Simulation summary

wurtzite CoO(0001) with 5.7 bridging OH per nm² (a model of cobalt's native oxide), tetrakis(dimethylamido)hafnium adsorbed on a full inhibitor layer of bis(dimethylamino)dimethylsilane (bound by SiMe2(NMe2)2 + H* → SiC4H12N* + C2H7N; 2.8 per nm²), 1.40 nm² cell, gas at 10 Pa / transition-state theory on rev-vdW-DF2//r2SCAN+rVV10 (remark: not checked against measurements; this method nearly closes the oxide's gap; with estimated vibrations) / log10 of the equilibrium fractional coverage by the intact molecule at 250 °C, ignoring reactions: -10.6